ordered FrMnBr0.5Cl2.5 in Amm2 by r²SCAN+rVV10 (remark: not the ground state) → volume 29.4 Å³/atom